First-principles data

Within r²SCAN+U, the (101) facet of Fe10 O11 (space group P-1) (O termination above Fe) is found to have a specific surface energy of 0.84 J/m2.
Within r²SCAN+rVV10 with HSE06 band edges, a F atom occupying a Cl lattice site in C10 Cl8 (space group P21/c) (site 4e at 0.25 0.57 0.26, in equilibrium with the phases into which the crystal would decompose) is found to have a formation energy at the VBM for charge state 0 of 0.40 eV.
The (101) surface of Al2MoO6 (space group P42/mnm) (ending in O over Al, O, O and Mo) was studied in r2SCAN, where its azimuthally averaged tensile surface stress equals -2.5 N/m.
The (01-12) facet of F6 Pd1 Zn1 (space group R-3) (F termination above 2 F, from the bulk band edges) was studied in HSE06, where its electron affinity (EA) equals 7.17 eV.
Within r²SCAN+rVV10 with HSE06 band edges, a Sb atom occupying a Se lattice site in Hf1 Se3 (space group P21/m) (site 2e at 0.61 0.25 0.83, in the growth that favours it most) is found to have a formation energy at the VBM for charge state +3 of 1.71 eV, a formation energy at the VBM for charge state +2 of 1.69 eV, a formation energy at the VBM for charge state +1 of 1.82 eV, a formation energy at the VBM for charge state 0 of 2.15 eV and a formation energy at the VBM for charge state -1 of 2.90 eV.
An O atom occupying a P lattice site in As1 Be2 Ge2 P3 (space group C2) (site 2b at 0 0.78 0.5, in the growth that favours it most) was studied in r²SCAN with HSE06 band edges, where its formation energy at the VBM for charge state +1 equals 3.42 eV, its formation energy at the VBM for charge state 0 equals 3.66 eV, its formation energy at the VBM for charge state -1 equals 4.53 eV, its formation energy at the VBM for charge state -2 equals 6.19 eV and its formation energy at the VBM for charge state -3 equals 8.00 eV.
Within r2SCAN, the (100) facet of Cu4 In1 Sc1 (space group F-43m) (half a layer of Sc termination above 2 Cu) is found to have an azimuthally averaged tensile surface stress of 0.6 N/m.
A Br atom occupying a Se lattice site in Ga1 Se2 (space group P1) (site 1a at 0.5 0.89 0.24, in the growth that favours it most) was studied in r²SCAN+rVV10 with HSE06 band edges, where its formation energy ΔEf with the Fermi level at the center of the bandgap equals 1.41 eV.
Within HSE06, the (001) facet of F4 Na2 Pd1 (space group P21/c) (F termination above Na, from the bulk band edges) is found to have an electron affinity (EA) of 2.78 eV.
Within DD-RSH-CAM, a C atom occupying an O lattice site in O4 Sn3 (space group P21/c) (site 4e at 0.23 0.68 0.5) is found to have a (4+/2+) charge transition level above the VBM of 0.51 eV, a (4+/2+) charge transition level below the CBM of 2.40 eV, a (2+/+) charge transition level above the VBM of 0.74 eV, a (2+/+) charge transition level below the CBM of 2.17 eV, a (-/2-) charge transition level above the VBM of 2.42 eV and a (-/2-) charge transition level below the CBM of 0.49 eV.
The (100) facet of Hg4 Mg1 S5 (space group I-4m2) (Hg4 Mg1 S5 termination above Hg4 Mg1 S5, from the bulk band edges) was studied in r²SCAN+rVV10, where its valence band maximum below the vacuum level equals 5.94 eV.
Within HSE06, the (01-120) facet of As4 Cd1 In4 Se1 (space group R3m) (As4 Cd1 In4 Se1 termination above As4 Cd1 In4 Se1, from the bulk band edges) is found to have a valence band maximum below the vacuum level of 5.18 eV.
Within HSE06, the (01-12) facet of delafossite LuAgO2 (space group R-3m) (O termination above LuAg, from the bulk band edges) is found to have a valence band maximum below the vacuum level of 6.09 eV.
Within r²SCAN+rVV10, KTcBr5 (space group P-1) is found to have a volume per atom of 29.8 Å³ per atom.
Within r²SCAN with HSE06 band edges, Mg on Ga's site in CuMg2GaSe4 (space group I-42m) (in the growth that favours it most) (remark: further charges may be stable) is found to have a formation energy ΔEf with the Fermi level at the center of the bandgap of 0.25 eV.
A S-site vacancy in Ag2 B2 S3 Se1 (space group C2) (site 4c at 0.26 0.22 0.35, in the growth that favours it most) was studied in r²SCAN with HSE06 band edges, where its formation energy ΔEf with the Fermi level at the center of the bandgap equals 1.58 eV.